DFT results

We ran DFT-PBE on Sn3Si in P-4m2 (-4.5% biaxial strain in the (100) plane, other dimensions held) and found that its average nearest-neighbor distance ⟨dNN⟩ is 2.631 Å, its distance from tin to the closest atom in its first coordination shell is 2.582 Å and its d_max from Sn to its first coordination shell is 2.759 Å. When CoNaGe3O8 in Pc is calculated with PBE+U, the average volume per atom is 15.3 A^3/atom. We ran mBJ on InHF2 in P4/mmm ((001)-plane biaxial strain: -2.4%) and found that its direction-averaged hole mass mh (harmonic mean) is 0.833 m_0. When Ti2SrBaO6 in P4/mmm ((110)-plane biaxial strain: +1.2%) is calculated with DFT (LDA) (remark: doubtful), the direction-averaged hole mass mh (harmonic mean) is 1.126 m_0. We ran HSE06+D3(BJ) on Sb2SSeTe in R3m (remark: doubtful: the step to a band edge, which was taken from another method's bands, may not hold here) and found that its calculated lowest direct band-gap energy E_dir is 0.312 eV. When HfAl2CaO6 in Pmma (ordering with Pmma symmetry, 67% of pairs unlike) is calculated with DFT-PBEsol, the average electron effective mass is 1.10 m_0. We ran WC on L12 Ni3Si (at 5 GPa) and found that its average electron speed at the Fermi level is 1.704 10⁵ m/s. We ran rev-vdW-DF2 on B2NP in P-6m2 and found that its B0 is 93 GPa. We ran rigid-ion Morse (force field) on ordered Mg0.4Zn0.6O in Imm2 ((010)-plane biaxial strain: +1.2%) and found that its E_strain is 2.249 meV per atom and its average in-plane stress (σxx + σyy)/2 (tensile > 0) is 2.551 GPa. We ran DFT (LDA) on As5SbSe2Te7 in P3m1 and found that its average volume per atom is 26.7 A^3/atom. We ran revPBE on FeCoPt2 in Pmmm and found that its electronic DOS in a window of about ±0.2 eV centered on the Fermi energy is 0.955 states/eV per atom, its average electron speed at the Fermi level is 3.232 10⁵ m/s, its near-EF spin polarization is -58.90 % and its maximum site-projected spin moment is 2.974 Bohr magnetons. We ran rev-vdW-DF2 on ordered WSe0.25Te1.75 in P3m1 and found that its average volume per atom is 24.8 A^3/atom.